Relaxed structures from a DFT study of the Zn vacancy at the Se core of the 30° Shockley partial in ZnSe (F-43m)

They can include metastable forms and reference structures, such as a clean host or a free molecule. Learned potentials proposed many of the starting structures, and made any amorphous part.

The defect in the dipole's cell (Se288Zn287), relaxed in r2SCAN:
575
Lattice="21.4935 -19.6491 0.9503 20.2659 19.6491 -1.1305 0 0 16.0278" pbc="T T T"
Se 11.006 9.381 -0.531
Zn 27.236 10.239 -0.533
Se 27.237 12.663 -0.504
Se 15.695 6.114 -0.372
Zn 24.954 6.966 -0.415
Se 17.985 9.383 -0.378
Se 24.934 9.403 -0.437
Zn 13.329 10.18 -0.434
Zn 20.296 10.201 -0.379
Se 13.352 12.66 -0.435
Se 20.3 12.654 -0.361
Zn 15.682 13.461 -0.365
Zn 22.614 13.479 -0.398
Zn 22.72 3.682 -0.265
Se 22.663 6.127 -0.35
Zn 18.001 6.923 -0.343
Se 22.627 15.925 -0.332
Zn 18.068 16.762 -0.275
Se 20.438 2.852 -0.239
Se 18.324 -0.416 -0.052
Se 25.247 -0.427 -0.064
Zn 20.603 0.404 -0.075
Zn 27.489 0.463 -0.091
Se 23.117 -3.686 0.099
Zn 18.445 -2.862 0.09
Zn 25.424 -2.886 0.127
Se 16.159 -3.687 0.153
Se 30.201 -3.629 0.234
Se 11.46 -0.388 0.212
Se 13.916 -6.962 0.333
Se 27.863 -6.954 0.255
Zn 30.184 -6.136 0.329
Zn 11.609 -2.775 0.259
Zn 9.314 -6.252 0.499
Se 9.377 -3.854 0.532
Zn 32.552 -2.916 0.572
Se 37.226 -3.719 0.656
Zn 4.672 -2.889 0.725
Se 39.688 -0.425 0.804
Se 4.654 -0.44 0.858
Se 32.768 -0.417 0.851
Zn 37.411 0.417 0.852
Zn 2.429 0.457 0.954
Se 37.582 2.866 1.055
Zn 5.162 3.637 1.205
Zn 33.084 3.798 1.199
Se 33.067 6.212 1.267
Zn 30.741 0.67 1.403
Se 30.755 3.035 1.45
Zn 7.532 6.891 1.416
Se 9.897 2.719 1.451
Se 12.192 6.092 1.544
Zn 28.412 7.029 1.454
Se 28.41 9.451 1.462
Zn 26.085 13.502 1.507
Zn 12.137 3.584 1.589
Se 26.133 6.157 1.586
Zn 14.497 6.904 1.618
Se 14.502 9.381 1.577
Se 21.467 9.394 1.622
Zn 16.818 10.189 1.624
Zn 23.772 10.226 1.573
Se 16.838 12.655 1.638
Se 23.773 12.669 1.593
Se 8.295 -0.504 1.735
Se 16.954 2.852 1.735
Se 23.899 2.855 1.748
Zn 26.159 3.723 1.662
Se 19.188 6.122 1.667
Zn 21.488 6.944 1.652
Zn 19.159 13.475 1.651
Se 19.203 15.933 1.719
Zn 21.529 16.771 1.693
Zn 19.246 3.667 1.752
Se 21.784 -0.422 1.944
Se 28.709 -0.409 1.939
Zn 17.127 0.402 1.937
Zn 24.061 0.411 1.922
Se 14.862 -0.42 1.984
Se 24.257 -16.762 2.108
Zn 19.644 -15.943 2.132
Se 19.627 -3.683 2.103
Zn 14.97 -2.852 2.15
Zn 21.925 -2.873 2.091
Se 19.704 -13.493 2.207
Se 26.674 -13.535 2.24
Zn 22.032 -12.677 2.194
Se 22.044 -10.219 2.214
Zn 17.416 -9.386 2.248
Zn 24.369 -9.417 2.235
Se 24.355 -6.951 2.197
Se 17.382 -6.945 2.229
Zn 26.675 -6.156 2.243
Zn 19.688 -6.131 2.183
Se 26.638 -3.679 2.151
Zn 28.959 -2.898 2.195
Zn 15.125 -12.637 2.289
Se 29.02 -10.263 2.328
Se 15.103 -10.206 2.325
Zn 12.745 -6.111 2.333
Se 12.697 -3.695 2.289
Zn 31.339 -9.446 2.408
Se 31.351 -6.952 2.352
Zn 8.149 -2.88 2.409
Zn 10.462 -9.39 2.481
Se 10.448 -6.969 2.528
Zn 33.687 -6.182 2.514
Se 33.732 -3.697 2.578
Se 5.836 -3.713 2.686
Zn 36.085 -2.902 2.664
Zn 6.118 0.353 2.665
Se 36.234 -0.433 2.843
Zn 40.845 0.422 2.829
Zn 33.991 0.465 2.877
Se 1.359 -0.421 2.964
Zn 36.48 3.721 3.072
Se 6.356 2.79 3.187
Se 34.153 2.892 3.181
Zn 31.912 7.03 3.289
Zn 8.775 3.559 3.367
Se 8.684 6.07 3.438
Se 29.592 6.236 3.444
Zn 29.554 3.829 3.469
Zn 11.004 6.891 3.522
Se 11.009 9.385 3.477
Zn 27.241 10.271 3.473
Se 27.232 12.701 3.504
Se 13.425 2.825 3.637
Se 15.693 6.108 3.632
Zn 24.957 6.979 3.592
Se 17.992 9.386 3.629
Se 24.941 9.418 3.57
Zn 13.331 10.184 3.57
Zn 20.303 10.211 3.628
Se 13.355 12.663 3.573
Se 20.32 12.667 3.646
Zn 15.684 13.463 3.642
Zn 22.637 13.503 3.608
Se 27.336 2.889 3.671
Zn 15.719 3.635 3.712
Zn 22.721 3.686 3.742
Se 22.667 6.133 3.658
Zn 17.999 6.923 3.663
Se 22.689 15.954 3.671
Zn 18.073 16.758 3.732
Se 20.439 2.853 3.769
Se 11.266 -0.463 3.862
Se 25.247 -0.427 3.944
Zn 13.519 0.353 3.917
Zn 20.598 0.406 3.931
Zn 27.49 0.464 3.917
Se 18.318 -0.417 3.95
Se 20.776 -16.775 4.126
Zn 23.118 -15.951 4.116
Se 23.119 -3.687 4.108
Zn 18.439 -2.863 4.096
Zn 25.426 -2.887 4.135
Se 23.179 -13.493 4.194
Zn 18.57 -12.663 4.22
Zn 25.52 -12.699 4.229
Se 18.569 -10.216 4.246
Se 25.534 -10.228 4.243
Zn 20.886 -9.402 4.218
Se 20.862 -6.949 4.19
Zn 16.209 -6.119 4.233
Zn 23.175 -6.147 4.193
Se 16.15 -3.683 4.157
Se 30.203 -3.626 4.242
Se 16.248 -13.487 4.281
Zn 13.943 -9.378 4.336
Zn 27.863 -9.428 4.313
Se 13.909 -6.95 4.33
Se 27.864 -6.944 4.262
Zn 30.186 -6.132 4.337
Zn 11.534 -2.791 4.299
Se 11.629 -10.197 4.465
Zn 9.256 -6.051 4.502
Se 9.201 -3.615 4.512
Zn 32.554 -2.914 4.58
Se 37.229 -3.718 4.664
Zn 4.753 -2.848 4.724
Se 4.956 -0.4 4.768
Se 39.685 -0.429 4.816
Se 32.769 -0.416 4.859
Zn 2.648 0.413 4.911
Zn 37.411 0.419 4.862
Se 37.588 2.866 5.062
Zn 5.161 3.647 5.159
Zn 33.084 3.8 5.206
Se 33.068 6.215 5.273
Zn 30.743 0.671 5.411
Zn 7.52 6.92 5.402
Se 9.917 2.792 5.495
Se 30.756 3.037 5.456
Zn 28.412 7.04 5.458
Se 28.407 9.463 5.465
Zn 26.086 13.52 5.525
Zn 12.22 3.621 5.604
Se 12.192 6.104 5.553
Se 26.134 6.162 5.591
Zn 14.507 6.909 5.621
Se 14.504 9.383 5.582
Se 21.468 9.397 5.63
Zn 16.822 10.193 5.628
Zn 23.773 10.233 5.58
Se 16.845 12.658 5.643
Se 23.776 12.677 5.605
Se 16.945 2.85 5.738
Zn 26.159 3.727 5.668
Se 19.186 6.121 5.675
Zn 21.486 6.946 5.659
Zn 19.167 13.481 5.654
Se 19.223 15.94 5.721
Zn 21.553 16.784 5.687
Se 23.9 2.857 5.754
Zn 19.241 3.665 5.757
Se 14.812 -0.415 5.942
Se 21.782 -0.422 5.948
Se 28.71 -0.408 5.946
Zn 10.333 0.322 5.89
Zn 17.094 0.397 5.918
Zn 24.059 0.412 5.928
Se 24.286 -16.781 6.1
Zn 19.651 -15.945 6.14
Se 19.624 -3.683 6.107
Zn 21.924 -2.874 6.096
Zn 14.953 -2.849 6.145
Se 19.708 -13.495 6.214
Se 26.675 -13.525 6.226
Zn 22.036 -12.676 6.201
Se 22.047 -10.219 6.222
Zn 24.373 -9.419 6.242
Se 24.358 -6.953 6.205
Se 17.381 -6.945 6.233
Zn 19.687 -6.131 6.189
Se 26.64 -3.68 6.16
Zn 28.96 -2.898 6.203
Zn 15.125 -12.632 6.295
Se 15.102 -10.201 6.33
Se 29.019 -10.245 6.331
Zn 17.416 -9.386 6.254
Zn 26.677 -6.158 6.255
Zn 12.736 -6.125 6.335
Se 12.675 -3.703 6.28
Zn 31.343 -9.444 6.416
Se 31.353 -6.95 6.361
Zn 10.449 -9.352 6.464
Se 10.418 -6.922 6.486
Zn 33.689 -6.181 6.522
Se 33.734 -3.697 6.586
Zn 8.145 -2.83 6.626
Se 5.837 -3.694 6.725
Zn 36.088 -2.903 6.671
Zn 40.898 0.416 6.804
Se 1.43 -0.408 6.909
Se 8.226 -0.423 6.936
Se 36.236 -0.434 6.851
Zn 6.002 0.456 6.857
Zn 33.993 0.464 6.885
Zn 36.483 3.72 7.077
Se 6.289 2.889 7.202
Se 34.156 2.89 7.185
Zn 31.908 7.046 7.287
Zn 8.686 3.636 7.411
Se 8.671 6.113 7.429
Se 29.592 6.24 7.447
Zn 29.555 3.833 7.474
Zn 11.008 6.889 7.544
Se 11.01 9.382 7.486
Zn 27.236 10.265 7.482
Se 27.232 12.692 7.516
Se 15.692 6.117 7.643
Zn 24.954 6.976 7.598
Se 17.988 9.387 7.636
Se 24.937 9.414 7.578
Zn 13.332 10.182 7.579
Zn 20.301 10.209 7.635
Se 13.357 12.661 7.58
Zn 15.687 13.463 7.647
Zn 22.628 13.499 7.618
Se 13.45 2.841 7.66
Se 27.337 2.891 7.676
Zn 15.751 3.655 7.728
Zn 22.718 3.683 7.748
Se 22.664 6.13 7.664
Zn 18.002 6.927 7.672
Se 20.312 12.664 7.654
Se 22.664 15.948 7.685
Zn 18.083 16.763 7.732
Se 20.434 2.851 7.774
Se 18.299 -0.416 7.938
Se 25.248 -0.426 7.947
Zn 20.585 0.402 7.929
Zn 27.49 0.466 7.922
Se 11.459 -0.445 8.024
Zn 13.712 0.405 7.977
Se 20.792 -16.78 8.128
Zn 23.136 -15.96 8.112
Se 16.139 -3.681 8.149
Se 23.12 -3.688 8.112
Zn 18.431 -2.862 8.096
Zn 25.426 -2.885 8.14
Se 23.187 -13.5 8.196
Zn 18.571 -12.665 8.225
Zn 25.528 -12.707 8.231
Zn 20.887 -9.403 8.224
Se 20.862 -6.95 8.195
Zn 16.203 -6.12 8.232
Zn 23.175 -6.148 8.199
Se 30.202 -3.629 8.249
Se 16.25 -13.488 8.285
Se 18.57 -10.218 8.251
Se 25.536 -10.234 8.25
Zn 13.937 -9.376 8.34
Zn 27.866 -9.44 8.332
Se 27.865 -6.952 8.274
Se 13.9 -6.946 8.333
Zn 30.185 -6.135 8.345
Zn 11.537 -2.858 8.3
Se 11.617 -10.178 8.452
Zn 9.284 -6.136 8.535
Se 9.258 -3.72 8.602
Zn 32.553 -2.916 8.586
Se 37.237 -3.718 8.668
Zn 4.719 -2.849 8.748
Se 4.818 -0.401 8.85
Se 39.715 -0.424 8.8
Se 32.766 -0.417 8.864
Zn 37.432 0.416 8.86
Zn 2.551 0.427 8.954
Zn 9.391 0.302 9.14
Se 37.593 2.864 9.066
Zn 5.135 3.674 9.217
Zn 33.084 3.799 9.207
Se 33.067 6.214 9.267
Zn 30.74 0.67 9.414
Se 9.818 2.768 9.431
Zn 7.531 6.882 9.45
Se 30.755 3.035 9.46
Zn 28.412 7.032 9.465
Se 28.408 9.455 9.47
Zn 26.078 13.506 9.535
Zn 12.181 3.536 9.631
Se 12.166 6.046 9.564
Se 26.133 6.158 9.597
Zn 14.479 6.881 9.635
Se 14.491 9.361 9.591
Se 21.464 9.393 9.637
Zn 16.809 10.18 9.637
Zn 23.769 10.226 9.589
Se 23.768 12.668 9.613
Zn 26.159 3.724 9.674
Se 19.185 6.12 9.682
Zn 21.486 6.943 9.666
Se 16.835 12.648 9.651
Zn 19.157 13.474 9.662
Se 19.208 15.933 9.731
Zn 21.535 16.776 9.702
Se 16.953 2.85 9.752
Se 23.899 2.854 9.759
Zn 19.248 3.666 9.767
Se 21.78 -0.423 9.944
Zn 17.137 0.4 9.942
Zn 24.058 0.41 9.93
Se 14.866 -0.422 9.994
Se 28.708 -0.409 9.951
Se 24.263 -16.771 10.122
Zn 19.657 -15.949 10.14
Se 19.623 -3.683 10.105
Zn 21.923 -2.875 10.099
Se 19.71 -13.497 10.219
Zn 22.038 -12.682 10.203
Se 22.046 -10.223 10.227
Zn 24.371 -9.422 10.248
Se 24.356 -6.954 10.211
Se 17.379 -6.946 10.231
Zn 19.686 -6.132 10.191
Se 26.638 -3.679 10.166
Zn 14.964 -2.864 10.153
Zn 28.959 -2.898 10.209
Se 26.668 -13.509 10.251
Zn 15.125 -12.635 10.298
Se 29.022 -10.271 10.349
Se 15.102 -10.204 10.329
Zn 17.415 -9.387 10.256
Zn 26.674 -6.156 10.26
Zn 12.741 -6.115 10.348
Se 12.684 -3.694 10.31
Zn 31.339 -9.451 10.427
Se 31.352 -6.957 10.368
Zn 10.457 -9.377 10.48
Se 10.437 -6.953 10.524
Zn 33.687 -6.185 10.528
Se 33.733 -3.7 10.591
Zn 8.122 -2.826 10.627
Se 5.82 -3.714 10.734
Zn 36.087 -2.903 10.673
Se 36.237 -0.433 10.844
Zn 40.871 0.417 10.825
Zn 6.014 0.375 10.872
Zn 33.993 0.466 10.885
Se 1.394 -0.415 10.953
Se 8.211 -0.478 11.057
Zn 36.482 3.72 11.08
Se 6.268 2.834 11.226
Se 34.154 2.892 11.19
Zn 31.914 7.017 11.291
Zn 8.681 3.461 11.476
Zn 29.553 3.824 11.48
Se 8.679 6.003 11.456
Se 29.592 6.231 11.453
Se 11.001 9.358 11.491
Zn 27.239 10.252 11.488
Se 27.234 12.678 11.52
Se 15.683 6.101 11.649
Zn 10.989 6.861 11.552
Zn 24.956 6.97 11.605
Se 17.982 9.379 11.643
Se 24.938 9.408 11.583
Zn 13.322 10.169 11.586
Zn 20.294 10.203 11.641
Se 13.349 12.65 11.586
Zn 22.621 13.493 11.625
Se 13.425 2.799 11.672
Se 27.334 2.886 11.682
Zn 15.72 3.633 11.731
Se 22.666 6.129 11.67
Zn 17.992 6.917 11.678
Se 20.305 12.658 11.661
Zn 15.678 13.456 11.653
Se 22.656 15.942 11.697
Zn 18.064 16.757 11.739
Se 20.442 2.851 11.781
Zn 22.724 3.683 11.755
Zn 20.61 0.404 11.937
Zn 27.487 0.462 11.929
Se 11.397 -0.478 12.037
Se 18.333 -0.419 11.952
Se 25.244 -0.428 11.954
Zn 13.63 0.323 12.001
Se 20.778 -16.779 12.141
Zn 23.118 -15.954 12.13
Se 23.116 -3.688 12.118
Zn 18.446 -2.866 12.103
Zn 25.423 -2.887 12.147
Se 23.178 -13.495 12.208
Zn 18.57 -12.664 12.228
Zn 20.885 -9.403 12.229
Se 20.859 -6.949 12.2
Zn 16.213 -6.127 12.24
Zn 23.173 -6.149 12.206
Se 16.159 -3.691 12.153
Se 16.247 -13.487 12.29
Zn 25.516 -12.697 12.252
Se 18.566 -10.216 12.256
Se 25.532 -10.226 12.26
Zn 13.945 -9.386 12.344
Zn 27.862 -9.432 12.332
Se 13.914 -6.958 12.335
Se 27.863 -6.948 12.277
Se 30.203 -3.628 12.255
Zn 30.185 -6.134 12.351
Zn 11.564 -2.828 12.368
Se 11.632 -10.212 12.454
Zn 9.28 -6.129 12.553
Se 9.256 -3.714 12.624
Zn 32.554 -2.915 12.592
Se 37.222 -3.724 12.675
Zn 4.716 -2.867 12.758
Se 39.679 -0.429 12.807
Se 4.827 -0.417 12.905
Se 32.771 -0.416 12.869
Zn 37.405 0.418 12.865
Zn 2.552 0.422 12.98
Se 37.583 2.866 13.074
Zn 5.13 3.66 13.232
Zn 33.084 3.797 13.217
Se 33.066 6.212 13.283
Zn 30.742 0.668 13.421
Zn 7.524 6.892 13.421
Se 30.755 3.033 13.468
Zn 28.411 7.021 13.472
Se 28.408 9.441 13.477
Zn 26.073 13.469 13.537
Se 9.892 2.7 13.552
Se 12.177 6.072 13.573
Se 26.131 6.153 13.605
Zn 14.49 6.89 13.643
Se 14.493 9.368 13.598
Se 21.46 9.388 13.642
Zn 16.81 10.182 13.644
Zn 23.766 10.214 13.593
Se 23.759 12.654 13.618
Zn 12.201 3.581 13.652
Zn 26.159 3.719 13.682
Se 19.185 6.12 13.686
Zn 21.485 6.939 13.672
Se 16.831 12.648 13.657
Zn 19.151 13.472 13.668
Se 19.191 15.93 13.736
Zn 21.513 16.773 13.706
Se 16.956 2.852 13.751
Se 23.899 2.853 13.768
Zn 19.248 3.666 13.77
Zn 17.165 0.406 13.947
Zn 24.06 0.409 13.941
Se 14.911 -0.437 13.98
Se 21.783 -0.423 13.961
Se 28.708 -0.409 13.958
Se 24.255 -16.775 14.133
Zn 19.645 -15.943 14.15
Se 19.625 -3.683 14.119
Zn 21.924 -2.874 14.109
Zn 10.561 0.31 14.141
Se 19.704 -13.493 14.226
Zn 22.032 -12.675 14.213
Se 22.043 -10.217 14.235
Se 24.354 -6.952 14.22
Se 17.38 -6.946 14.246
Zn 19.686 -6.132 14.201
Se 26.637 -3.679 14.173
Zn 14.996 -2.869 14.162
Zn 28.958 -2.899 14.215
Se 26.665 -13.518 14.257
Zn 15.124 -12.636 14.306
Se 29.018 -10.265 14.342
Se 15.1 -10.205 14.342
Zn 17.414 -9.387 14.266
Zn 24.369 -9.419 14.26
Zn 26.674 -6.157 14.267
Se 12.733 -3.735 14.312
Zn 31.339 -9.452 14.428
Se 31.351 -6.957 14.372
Zn 12.76 -6.152 14.36
Zn 10.467 -9.425 14.475
Se 10.463 -7.01 14.499
Zn 33.685 -6.185 14.534
Se 33.731 -3.7 14.598
Se 5.8 -3.749 14.746
Zn 8.129 -2.995 14.694
Zn 36.084 -2.903 14.683
Zn 40.828 0.423 14.823
Se 1.34 -0.417 14.947
Se 36.235 -0.434 14.86
Zn 33.991 0.464 14.897
Zn 5.869 0.427 14.966
Zn 36.478 3.721 15.09
Se 6.308 2.845 15.223
Se 34.152 2.89 15.2
Se 8.074 -0.574 15.326
Zn 31.912 7.026 15.308
Se 8.671 6.087 15.441
Zn 8.764 3.59 15.54
Zn 29.555 3.825 15.489
Se 29.592 6.232 15.464
Zn 10.999 6.887 15.562
Se 13.457 2.823 15.676
Se 27.336 2.887 15.691
Zn 15.739 3.647 15.736
Zn 13.687 0.342 15.949
Se 20.769 -16.775 16.148
Zn 23.111 -15.948 16.137
Se 23.178 -13.491 16.214
Zn 18.568 -12.663 16.238
Zn 20.884 -9.402 16.239
Se 20.859 -6.948 16.21
Zn 23.173 -6.146 16.214
Se 16.246 -13.487 16.299
Zn 25.524 -12.707 16.263
Se 18.566 -10.215 16.266
Se 25.534 -10.234 16.268
Zn 27.866 -9.442 16.338
Zn 16.213 -6.123 16.254
Zn 13.942 -9.389 16.36
Se 11.625 -10.201 16.482
